Ga2S2Te [I41md], +3.6% biaxial strain in the (001) plane
functional: r2SCAN+D3(BJ)
theoretical direct band gap: 2.539 eV